| crystal | space group | method | result | experiment |
|---|---|---|---|---|
| BaCaPt2Sn4 | Amm2 | r2SCAN | reflectance at 450 nm 46 %; reflectance at 550 nm 46 %; reflectance at 633 nm 46 %; reflectance at 650 nm 46 % | - |
| HfMnRu2 | Fm-3m | r2SCAN | Re(ε) at 633 nm 3.5; Im(ε) at 633 nm 19 | - |
| C36H30Cl6Te3 | R-3 | r2SCAN+rVV10 | NN C–H separation 1.08 Å; minimum C–C interatomic distance 1.39 Å; NN C–Te separation 2.12 Å; NN Te–Cl separation 2.57 Å | - |
| Ce2SiS5 | P21/c | r2SCAN | calculated smallest direct gap 0.53 eV | band gap = 2.34 eV (monoclinic) |
| RaClF | P4/nmm | r2SCAN+rVV10 | average QTAIM atomic volume of Ra 27.9 Å³; average QTAIM atomic volume of Cl 32.4 Å³; average QTAIM atomic volume of F 14.5 Å³ | - |
| Pd7SbAs2 | I4/mmm | r2SCAN | ΔHf -0.38 eV atom⁻¹ | - |
| C18H10N4O4Zn | P-1 | r2SCAN+rVV10 | V/N 9.9 Å3/atom | - |
| MgZrRh2 | P4/mmm | r2SCAN | ΔHf -0.82 eV atom⁻¹ | - |